Simulation summary

r2SCAN predicts that Y6SiAs2Se3 [C2/m] has a spectral reflectance R(λ) at 450 nm of 29 %, a spectral reflectance R(λ) at 550 nm of 27 %, a spectral reflectance R(λ) at 633 nm of 28 % and a spectral reflectance R(λ) at 650 nm of 28 %.
r2SCAN shifted to the HSE06 gap gives ScCuBaSe₃ [Cmcm] a long-wavelength refractive index of 2.68, a clamped-ion dielectric permittivity ε(∞) of 7.20, a refractive index at 589 nm of 3.01, an optical anisotropy Δn in the long-wavelength limit of 0.160, a birefringence at a wavelength of 589 nm of 0.207 and a direct-transition absorption onset at α = 1 × 10⁴ cm⁻¹ of 2.16 eV.
r2SCAN+rVV10 gives BiBa₇Se₅ [Cmcm] an EFG Vzz (Bi) of -31.2 ×10²¹ V/m², an EFG asymmetry (Bi) of 0.51, a magnitude of e²qQ/h at the Bi site of 318 MHz and a highest ν_NQR(Bi) of 51.9 MHz.
r2SCAN predicts that TaTi₂B₄ [Immm] has a ⟨V_Bader⟩(Ti) of 9.7 Å3, a ⟨V_Bader⟩(Ta) of 11.4 Å3 and a ⟨V_Bader⟩(B) of 9.6 Å3.
r2SCAN+rVV10 gives SrScInBr6 [P-31c] an average volume per atom of 35 Å3/atom.
r2SCAN+rVV10 predicts that Ac₃YRb₄S₈ [R-3m] has a ΔE_hull of 19 meV/atom, an atomisation energy per atom of 4.90 eV/atom, a density of 4.56 g/cm3 and a formation energy with SOC of -2.163 eV/atom.
r2SCAN+rVV10 gives Cs2NbSCl5 [I4mm] a magnitude of e²qQ/h at the Nb site of 75.6 MHz, a highest ν_NQR(Nb) of 12.6 MHz, an EFG Vzz (S) of -6.92 ×10²¹ V/m², an EFG asymmetry (S) of 0.00, a magnitude of e²qQ/h at the S site of 11.6 MHz and a highest ν_NQR(S) of 5.81 MHz.
r2SCAN predicts that CaZr(BO3)2 [R-3] has a shear elastic modulus of 58.7 GPa, a Young's modulus of 152 GPa, a Poisson coefficient of 0.29, a density of 3.64 g/cm3, a bulk modulus B of 116 GPa and an A^U of 1.2.
r2SCAN shifted to the HSE06 gap predicts that Ho(CO₃)(OH) [P2₁2₁2₁] has a long-wavelength refractive index of 1.73, a clamped-ion dielectric permittivity ε(∞) of 3.00, a refractive index at 589 nm of 1.75, an optical anisotropy Δn in the long-wavelength limit of 0.061, a birefringence at a wavelength of 589 nm of 0.064 and an Abbe number Vd of 66.
r2SCAN+rVV10 predicts that IrMnO₆ [C2] has an average volume per atom of 12 Å3/atom.
r2SCAN gives ordered Hf₀.₂₅Ti₀.₇₅ [Pmmn] a partial DOS of Hf 5d states at EF per eV and Hf atom of 0.41 and a partial DOS of Ti 3d states at EF per eV and Ti atom of 0.87.
r2SCAN predicts that Al₂RhLa₆ [P-62m] has a formation enthalpy of -0.4 eV/atom.